Simulation summary

With AM05, we obtain for a Mg_Y⁰ center in SrMg9Y2 (R-3m) (48-atom cell) a density of states within about 0.4 eV of the Fermi level of 0.787 states/eV per atom.

Calculations on a Si_C center (next to 2 Ta and 4 Ti) in Ti5Ta3C4 (Cm) (1 in 8) with r²SCAN+SOC (remark: doubtful: it includes the strain energy of another functional's geometry) yield a substitution energy of 3.6 eV.